rhombohedral AsGaGe₂Te₆ (R3), temperature: 300 by r2SCAN+rVV10 => κph ∥ c (300 K, BTE, r2SCAN) 0.66 W/m-K
orthorhombic CdSTeZn (Pmm2), temperature: 300 by DFT (r2SCAN) => κph ∥ c (300 K, BTE, r2SCAN) 5.61 W/m-K